Within MACE-MPA-0+D3(BJ) (machine-learned potential), a neutral native H interstitial in lithium hydrogen sulfide (Ama2) (48 atoms per supercell, pure elements as reference) (remark: doubtful: it relaxed to a cell whose proportions differ from the given one's by over 8%) is found to have a defect formation enthalpy ΔH$_f$ of 1.30 eV.

A neutral Cd-on-Zn antisite in ordered Cd$_{0.25}$Hg$_{0.5}$Zn$_{0.25}$Te (I$\bar{4}$) (32 atoms per supercell, pure elements as reference) was studied in PBE (remark: doubtful: it includes the strain energy of another functional's geometry), where its defect formation enthalpy ΔH$_f$ equals 0.15 eV.

Within PBE, a neutral Nb-on-Li antisite (site 1 of 2) in ordered LiTa$_{0.5}$Nb$_{0.5}$O$_3$ (R3) (40 atoms per supercell, pure elements as reference) is found to have a defect formation enthalpy ΔH$_f$ of 3.05 eV.

Within revTPSS, a neutral Al-on-In antisite (site 2 of 2) in ordered InGa$_{0.5}$Al$_{0.5}$S$_3$ (R3) (30 atoms per supercell, pure elements as reference) (remark: doubtful: it includes the strain energy of another functional's geometry) is found to have a defect formation enthalpy ΔH$_f$ of -1.20 eV.

A neutral Se-site vacancy (site 2 of 3) in a sheet of ordered BiSbSe$_{1.5}$Te$_{1.5}$ (20 atoms per supercell, pure elements as reference) was studied in PBEsol, where its defect formation enthalpy ΔH$_f$ equals 1.41 eV.

Within vdW-DF-C09, a neutral Li interstitial in CaO (I4/mmm) (under +3% of biaxial strain in the (001) plane, 32-atom cell, O-rich) (remark: doubtful: it includes the strain energy of another functional's geometry) is found to have a defect formation enthalpy ΔH$_f$ of 2.49 eV.

A neutral Hf vacancy in HfZrTi2N4 (Pmm2) (32-atom cell, from the pure elements) was studied in PBEsol, where its defect formation enthalpy ΔH$_f$ equals 4.13 eV.

A neutral Si-on-Ni antisite (site 2 of 4) in platinum nickel silicide Pt$_3$Ni$_5$Si$_8$ (Cm) (32 atoms per supercell, pure elements as reference) was studied in LDA (remark: doubtful: it includes the strain energy of another functional's geometry), where its defect formation enthalpy ΔH$_f$ equals 2.12 eV.

Within PET-OMat-S (machine-learned potential), a neutral Ga-site vacancy in ordered Ga$_{0.25}$Al$_{0.75}$N (P$\bar{4}$3m) (32 atoms per supercell, pure elements as reference) is found to have a defect formation enthalpy ΔH$_f$ of 7.35 eV.

Within r²SCAN, a neutral O-site vacancy (site 4 of 5) in ordered Mg$_{0.2}$Zn$_{0.8}$O (R3m) (30 atoms per supercell, pure elements as reference) is found to have a defect formation enthalpy ΔH$_f$ of 4.15 eV.

Within PBEsol, a neutral Al-on-Mo antisite in intermetallic MoFe$_2$Al (I4/mmm) (32 atoms per supercell, pure elements as reference) is found to have a defect formation enthalpy ΔH$_f$ of -1.13 eV.

Within r²SCAN, a neutral Si-site vacancy (5-fold site) in lanthanum iridium silicide LaIrSi$_3$ (I4mm) (25 atoms per supercell, pure elements as reference) is found to have a defect formation enthalpy ΔH$_f$ of 1.83 eV.

Within MACE-MPA-0 (machine-learned potential), a neutral P vacancy in Cd2PI (P3m1) (36-atom cell, from the pure elements) is found to have a defect formation enthalpy ΔH$_f$ of 0.12 eV.

Within PBEsol, a neutral Pt-site vacancy in Cu3Au-type Pt$_3$Pb (lead-rich, 32 atoms/cell) is found to have a defect formation enthalpy ΔH$_f$ of 0.23 eV.

A neutral Ga-on-In antisite in ordered In$_{0.25}$Ga$_{0.25}$Sc$_{0.5}$N (P3m1) (32 atoms per supercell, pure elements as reference) was studied in PBE, where its defect formation enthalpy ΔH$_f$ equals -1.01 eV.

Within SevenNet-l3i5 (machine-learned potential), a neutral native O interstitial in tantalum(V) oxide (Cmmm) (oxygen-rich, 28 atoms/cell) is found to have a defect formation enthalpy ΔH$_f$ of 1.02 eV.